amorphous Ga-Zn-O with Ga:Zn = 2:1, Ga atom (with a share of the trapped electrons; neighbours O at 1.83, 1.89 and 1.90 Å; nearest metal Ga at 2.47 Å; 1.27 Å from the defect) at an O vacancy with one H 3.5 Å away (charge -1; as H on metal; the missing O was bonded to 2 Ga and 1 Zn; the metals nearest to the vacant site are Ga at 1.3 Å, Ga at 1.8 Å, Zn at 2.1 Å, Ga at 3.2 Å and Ga at 3.5 Å)
functional: LAK on r2SCAN geometries
remark: such values missed their lab check; a learned potential made the glass; metals trap two of the electrons
C_Q (e²qQ/h) of ⁷¹Ga: 19.2 MHz
quadrupolar asymmetry: 0.25

amorphous In-Ga-O with In:Ga = 1:5, Ga atom (bonded to 4 O; 3.41 Å from the defect) (the lower in coupling of 2 such) at an O vacancy with two H 4.0 and 5.8 Å away (charge +2; as one H on metal and a hydroxyl; the missing O was bonded to 3 Ga; the metals nearest to the vacant site are Ga at 2.1 Å, Ga at 2.2 Å, Ga at 2.6 Å, Ga at 2.8 Å and Ga at 3.0 Å)
functional: LAK on r2SCAN geometries
remark: such values missed their lab check; a learned potential made the glass; includes a lasting rearrangement of the glass
C_Q (e²qQ/h) of ⁷¹Ga: -23.4 MHz

amorphous Ga-Zn oxide (Ga:Zn = 5:1), Ga atom (bonded to 4 O; to 5 O without the defect; 2.35 Å from the defect) at an O vacancy (charge 0; the missing O was bonded to 3 Ga; nearest metals Ga at 1.5 Å, Ga at 1.5 Å, Ga at 2.4 Å, Ga at 2.9 Å and Ga at 3.3 Å)
functional: HSE06 on r2SCAN geometries
remark: such values missed their lab check; a learned potential made the glass
C_Q (e²qQ/h) of ⁷¹Ga: 27.1 MHz

amorphous In-Ga-O with In:Ga = 1:2, Ga atom (bonded to 5 O at 1.85 to 2.04 Å), pristine, quenched model 8
functional: HSE06 on r2SCAN geometries
remark: such values missed their lab check; a learned potential made the glass
C_Q (e²qQ/h) of ⁷¹Ga: -12.9 MHz

amorphous InGaZnO_x (In/Ga/Zn molar ratio 1/4/1), Ga atom (bonded to 4 O; to 5 O without the defect; 3.53 Å from the defect) at an O vacancy holding two H (charge 0; as two H on metals; the missing O was bonded to 2 Ga and 1 Zn; nearest metals Ga at 1.8 Å, Ga at 2.4 Å, Zn at 2.6 Å, Ga at 3.0 Å and Ga at 3.6 Å)
functional: LAK on r2SCAN geometries
remark: such values missed their lab check; a learned potential made the glass; includes a lasting rearrangement of the glass
C_Q (e²qQ/h) of ⁷¹Ga: -26.5 MHz

glassy Ga2O3, Ga atom (bonded to 4 O; 3.90 Å from the defect) at an O vacancy holding two H (charge +2; as one H on metal and a hydroxyl; the missing O was bonded to 3 Ga; nearest metals Ga at 1.8 Å, Ga at 1.9 Å, Ga at 2.3 Å, Ga at 3.0 Å and Ga at 3.7 Å)
functional: LAK on r2SCAN geometries
remark: such values missed their lab check; a learned potential made the glass
C_Q (e²qQ/h) of ⁷¹Ga: 19.7 MHz

amorphous In-Ga-Zn oxide (In:Ga:Zn = 2:3:1), Ga atom (bonded to 4 O; 2.95 Å from the defect) at an O vacancy (charge +2; the missing O was bonded to 2 In, 1 Ga and 1 Zn; nearest metals In at 2.3 Å, Zn at 2.3 Å, In at 2.9 Å, Ga at 2.9 Å and Ga at 3.4 Å)
functional: r²SCAN
remark: such values missed their lab check; a learned potential made the glass
C_Q (e²qQ/h) of ⁷¹Ga: -23.0 MHz
quadrupolar asymmetry: 0.10

amorphous Ga-Zn-O with Ga:Zn = 1:1, Ga atom (bonded to 4 O; 3.30 Å from the defect) at an O vacancy holding two H (charge 0; as two H on metals; the missing O was bonded to 2 Ga and 1 Zn; nearest metals Ga at 1.8 Å, Ga at 2.1 Å, Zn at 2.1 Å, Ga at 3.5 Å and Zn at 3.7 Å)
functional: LAK on r2SCAN geometries
remark: such values missed their lab check; a learned potential made the glass
C_Q (e²qQ/h) of ⁷¹Ga: 23.3 MHz